Compound; System; Functional; Remark; Result
clean In0.5Ga0.5As(110) slab; I atom (bonded to In of the surface) of reacted SiH2I2 (split into H2ISi (on As) and I (on In)), θ = 0.69 nm⁻²; HSE06 ΔSCF on r²SCAN+rVV10 geometries; "not checked against measurements; the alloy is an ordered stand-in; other products may be lower"; core-level I 3d5/2 binding-energy shift (relative to I bonded to Si in gaseous SiH2I2) -2.92 eV
clean (-111)-oriented monoclinic ZrO2 surface; I atom (bonded to Zr of the surface) of intact adsorbed SiH2I2, θ = 0.75 nm⁻²; PBEsol ΔSCF on r²SCAN+rVV10 geometries; "not checked against measurements; partly dissociated, with a bond stretched by over 18%; at best metastable, as a reacted form is lower"; core-level I 3d5/2 binding-energy shift (relative to I bonded to Si in gaseous SiH2I2) -2.39 eV
Si(100)-(2×1):Cl with Cl–Si–Si–Cl dimers; "I atom (in I3Ti; bonded to Ti; one of 3 alike) of reacted TiI4 (split into ClI3Ti (with Cl from the slab, with no bond to the surface) and I (on Si)), θ = 0.85 nm⁻²"; r²SCAN ΔSCF on r²SCAN+rVV10 geometries; "not checked against measurements; other products may be lower; less sure, as electrons probably drifted into a level that the hole pulls down"; "core-level I 3d5/2 binding-energy shift (relative to I bonded to Ti in gaseous titanium tetraiodide) -0.73 eV; final-state (screening) part of the I 3d5/2 shift (relative to I bonded to Ti in gaseous titanium tetraiodide) -0.90 eV"
bare Rh(111) surface; I atom (bonded to H, and to 3 Rh of the surface) of intact adsorbed HI, θ = 1.01 nm⁻²; PBEsol ΔSCF on r²SCAN+rVV10 geometries; "not checked against measurements; at best metastable, as a reacted form is lower"; core-level I 3d5/2 binding-energy shift (relative to I bonded to H in gaseous HI, after adding the adsorbate-free surface's work function) -1.52 eV
hydroxylated α-cristobalite SiO2(101) (single silanols, 4.9 OH/nm²); "I atom (in I2Sb; bonded to Sb; one of 2 alike) of the adsorbed product of the step O-H* + SbI3 → O-SbI2* + HI, θ = 0.61 nm⁻²"; PBEsol ΔSCF on r²SCAN+rVV10 geometries; "not checked against measurements; the product may have lower forms; less sure, as electrons probably drifted into a level that the hole pulls down"; core-level I 3d5/2 binding-energy shift (relative to I bonded to Sb in gaseous SbI3) -0.69 eV
bare W(110); I atom (bonded to 3 W of the surface) of reacted TiI4 (split into I3Ti (on W) and I (on W)), coverage 0.88 per nm²; RPBE ΔSCF on r²SCAN+rVV10 geometries; "not checked against measurements; other products may be lower"; core-level I 3d5/2 binding-energy shift (relative to I bonded to Ti in gaseous titanium tetraiodide, after adding the adsorbate-free surface's work function) -0.93 eV